| Crystal | Symmetry | Case | Functional | Remark | Result |
|---|---|---|---|---|---|
| MnP-type molybdenum monoarsenide | Pnma, No. 62 | (001)-oriented surface, 6.4-Å-thick slab | PW91 | doubtful: it includes the strain energy of another functional's geometry | surface formation energy 1.67 J m⁻² |
| PtCdAl₄ | R-3m, No. 166 | (11-20)-oriented surface, 8.5-Å-thick slab | DFT (PBEsol) | - | work function 4.25 eV |